Computed values

Task: estimate the r²SCAN+rVV10 result for monoclinic Ba₂CaGa₂As₄ (C2/m).
Answer: n-type DOS effective mass 0.50 m_0, Nc at room temperature 8.9e+18 cm^-3, gap to the next-higher conduction band 0.73 eV, effective mass of holes 0.69 m_0, hole density-of-states effective mass 1.7 m_0 and valence band effective density of states Nv at room temperature 5.5e+19 cm^-3

Q: What does r²SCAN+U give for Sr3Mn2O8 (R-3m)?
A: The n-type DOS effective mass is 9.0 m_0, the Nc at room temperature is 6.8e+20 cm^-3, the separation between the lowest conduction band and the next one of the same spin is 0.00 eV, the effective mass of holes is 8.8 m_0, the hole density-of-states effective mass is 10 m_0 and the valence band effective density of states Nv at room temperature is 8.3e+20 cm^-3.

Q: What does r²SCAN+rVV10 give for triclinic C₂₆H₂₀N₂O₈ (P1̄)?
A: The n-type DOS effective mass is 3.6 m_0, the Nc at room temperature is 1.7e+20 cm^-3, the gap to the next-higher conduction band is 1.00 eV, the effective mass of holes is 3.5 m_0, the hole density-of-states effective mass is 6.3 m_0 and the valence band effective density of states Nv at room temperature is 4e+20 cm^-3.

Q: What does r²SCAN+U give for tetragonal CoPa₂MoO₈ (I4̄)?
A: The n-type DOS effective mass is 13 m_0, the Nc at room temperature is 1.2e+21 cm^-3, the separation between the lowest conduction band and the next one of the same spin is 0.00 eV, the energy offset to the CBM of the other spin channel is 0.02 eV, the effective mass of holes is 6.3 m_0 and the hole density-of-states effective mass is 7.6 m_0.

Task: estimate the r²SCAN result for Ra2Cu2CmNbO8 (P4/mmm).
Answer: n-type DOS effective mass 2.0 m_0, Nc at room temperature 7.1e+19 cm^-3, separation between the lowest conduction band and the next one of the same spin 0.00 eV, effective mass of holes 4.4 m_0, hole density-of-states effective mass 4.3 m_0 and valence band effective density of states Nv at room temperature 2.2e+20 cm^-3

Q: What does r²SCAN give for triclinic KAg₂(SeO₃)₂ (P1̄)?
A: The n-type DOS effective mass is 12 m_0, the Nc at room temperature is 1e+21 cm^-3, the separation between the lowest conduction band and the next one of the same spin is 3.35 eV, the effective mass of holes is 2.6 m_0, the hole density-of-states effective mass is 5.7 m_0 and the valence band effective density of states Nv at room temperature is 3.4e+20 cm^-3.

Task: estimate the r²SCAN+rVV10 result for orthorhombic Cs₂RbInP₂ (Ibam).
Answer: n-type DOS effective mass 0.22 m_0, Nc at room temperature 2.6e+18 cm^-3, gap to the next-higher conduction band 0.45 eV, effective mass of holes 1.5 m_0, hole density-of-states effective mass 2.5 m_0 and valence band effective density of states Nv at room temperature 1e+20 cm^-3

Task: estimate the r²SCAN+rVV10 result for orthorhombic Rb₂NaAgSe₂ (Ibam).
Answer: n-type DOS effective mass 0.23 m_0, Nc at room temperature 2.8e+18 cm^-3, gap to the next-higher conduction band 1.33 eV, effective mass of holes 1.5 m_0, hole density-of-states effective mass 2.3 m_0 and valence band effective density of states Nv at room temperature 8.6e+19 cm^-3

Q: What does r²SCAN+U give for trigonal Cs₃Na₂UCl₉ (P3̄m1)?
A: The n-type DOS effective mass is 11 m_0, the Nc at room temperature is 8.8e+20 cm^-3, the separation between the lowest conduction band and the next one of the same spin is 0.00 eV, the energy offset to the CBM of the other spin channel is 0.91 eV, the effective mass of holes is 27 m_0 and the hole density-of-states effective mass is 9.4 m_0.

Task: estimate the r²SCAN+rVV10 result for Tl4GeSiSe6 (P1).
Answer: n-type DOS effective mass 1.0 m_0, Nc at room temperature 2.6e+19 cm^-3, gap to the next-higher conduction band 0.69 eV, effective mass of holes 0.81 m_0, hole density-of-states effective mass 1.6 m_0 and valence band effective density of states Nv at room temperature 5.1e+19 cm^-3

Q: What does r²SCAN+rVV10 give for rhombohedral C60 polymer (carbon)?
A: The n-type DOS effective mass is 4.7 m_0, the Nc at room temperature is 2.6e+20 cm^-3, the gap to the next-higher conduction band is 0.70 eV, the effective mass of holes is 1.1 m_0, the hole density-of-states effective mass is 1.7 m_0 and the valence band effective density of states Nv at room temperature is 5.4e+19 cm^-3.
Experiment gives C (diamond, Fd-3m) a hole mass of 1.1 m_e (single crystal, 1e+16 carriers per cm³, 300 K, type IIb, p-type, optical).

Q: What does r²SCAN give for tetragonal YAmV₂O₈ (I4̄m2)?
A: The n-type DOS effective mass is 21 m_0, the Nc at room temperature is 2.3e+21 cm^-3, the separation between the lowest conduction band and the next one of the same spin is 0.52 eV, the hole density-of-states effective mass is 22 m_0, the valence band effective density of states Nv at room temperature is 2.6e+21 cm^-3 and the spacing between the uppermost valence band and the next one of like spin is 0.09 eV.

Q: What does r²SCAN give for tetragonal Ba₂H₂BrCl (P4mm)?
A: The n-type DOS effective mass is 0.56 m_0, the Nc at room temperature is 1.1e+19 cm^-3, the gap to the next-higher conduction band is 1.02 eV, the effective mass of holes is 1.5 m_0, the hole density-of-states effective mass is 2.2 m_0 and the valence band effective density of states Nv at room temperature is 8.5e+19 cm^-3.

Q: What does r²SCAN+rVV10 give for monoclinic C₆H₉N₃O₅S (Cc)?
A: The n-type DOS effective mass is 9.2 m_0, the Nc at room temperature is 7e+20 cm^-3, the gap to the next-higher conduction band is 0.00 eV, the effective mass of holes is 43 m_0, the hole density-of-states effective mass is 18 m_0 and the valence band effective density of states Nv at room temperature is 2e+21 cm^-3.

Q: What does r²SCAN give for tetragonal K₄IrO₅ (I4)?
A: The n-type DOS effective mass is 3.4 m_0, the Nc at room temperature is 1.6e+20 cm^-3, the separation between the lowest conduction band and the next one of the same spin is 0.14 eV, the effective mass of holes is 27 m_0, the hole density-of-states effective mass is 20 m_0 and the valence band effective density of states Nv at room temperature is 2.2e+21 cm^-3.

Q: What does r²SCAN give for RbTaV2O8 (Pnma)?
A: The n-type DOS effective mass is 7.2 m_0, the Nc at room temperature is 4.9e+20 cm^-3, the gap to the next-higher conduction band is 0.00 eV, the effective mass of holes is 11 m_0, the hole density-of-states effective mass is 16 m_0 and the valence band effective density of states Nv at room temperature is 1.7e+21 cm^-3.

Task: estimate the r²SCAN result for Ba2HfSnO6 (Fm-3m).
Answer: n-type DOS effective mass 0.39 m_0, Nc at room temperature 6.2e+18 cm^-3, gap to the next-higher conduction band 0.53 eV, effective mass of holes 2.0 m_0, hole density-of-states effective mass 6.7 m_0 and valence band effective density of states Nv at room temperature 4.4e+20 cm^-3

Task: estimate the r²SCAN+rVV10 result for ZnIn2Te2S2 (C2).
Answer: n-type DOS effective mass 0.19 m_0, Nc at room temperature 2.1e+18 cm^-3, gap to the next-higher conduction band 1.05 eV, effective mass of holes 0.36 m_0, hole density-of-states effective mass 1.2 m_0 and valence band effective density of states Nv at room temperature 3.2e+19 cm^-3

Task: estimate the r²SCAN+rVV10 result for monoclinic Pb₃Te₂I₂ (C2/m).
Answer: n-type DOS effective mass 0.51 m_0, Nc at room temperature 9e+18 cm^-3, gap to the next-higher conduction band 0.27 eV, effective mass of holes 0.24 m_0, hole density-of-states effective mass 0.59 m_0 and valence band effective density of states Nv at room temperature 1.1e+19 cm^-3

Q: What does r²SCAN+rVV10 give for monoclinic Cs₄SnSiSe₆ (Cm)?
A: The n-type DOS effective mass is 1.6 m_0, the Nc at room temperature is 5e+19 cm^-3, the gap to the next-higher conduction band is 0.70 eV, the effective mass of holes is 4.6 m_0, the hole density-of-states effective mass is 4.1 m_0 and the valence band effective density of states Nv at room temperature is 2.1e+20 cm^-3.

Q: What does r²SCAN+rVV10 give for tetragonal Cs₂ZrBr₅Cl (I4mm)?
A: The n-type DOS effective mass is 3.5 m_0, the Nc at room temperature is 1.6e+20 cm^-3, the gap to the next-higher conduction band is 0.01 eV, the effective mass of holes is 1.5 m_0, the hole density-of-states effective mass is 3.2 m_0 and the valence band effective density of states Nv at room temperature is 1.4e+20 cm^-3.

Task: estimate the r²SCAN+U result for LiMoF6 (C2/m).
Answer: n-type DOS effective mass 14 m_0, Nc at room temperature 1.4e+21 cm^-3, separation between the lowest conduction band and the next one of the same spin 0.00 eV, energy offset to the CBM of the other spin channel 0.54 eV, effective mass of holes 26 m_0 and hole density-of-states effective mass 20 m_0

Q: What does r²SCAN+U+rVV10 give for trigonal CsTlWCl₆ (P312)?
A: The n-type DOS effective mass is 9.6 m_0, the Nc at room temperature is 7.4e+20 cm^-3, the separation between the lowest conduction band and the next one of the same spin is 0.97 eV, the effective mass of holes is 2.8 m_0, the hole density-of-states effective mass is 5.3 m_0 and the valence band effective density of states Nv at room temperature is 3.1e+20 cm^-3.

Task: estimate the r²SCAN result for triclinic Rb₂RhNp₃O₁₂ (P1̄).
Answer: n-type DOS effective mass 3.8 m_0, Nc at room temperature 1.9e+20 cm^-3, separation between the lowest conduction band and the next one of the same spin 1.13 eV, energy offset to the CBM of the other spin channel 1.14 eV, effective mass of holes 3.2 m_0 and hole density-of-states effective mass 3.1 m_0